According to DFT-PBEsol, monoclinic TlGaSeTe (Cm) has an average nearest-neighbor distance at the 6-coordinate Tl site of 3.262 Å.